First-principles data

Task: estimate the DFT (LDA) result for Mg$_{2}$La$_{2}$Sb$_{2}$C (space group #139).
Answer: computed VBM–CBM gap 0.00 eV

Q: What does B3PW91 give for In$_{3}$Al$_{2}$Sb$_{4}$As (space group #44)?
A: The computed VBM–CBM gap is 1.09 eV.

Q: What does DFT (r2SCAN) give for VCoGe (space group #62) ((001) biaxial strain, ε = -2.4%)?
A: The average in-plane normal stress (+ tensile, − compressive) is -8.512 GPa.

Q: What does DFT (r2SCAN) give for Ta$_{3}$W$_{3}$Cr$_{2}$ (space group #71)?
A: The ΔH$_{f}$ is 0.06 eV atom⁻¹.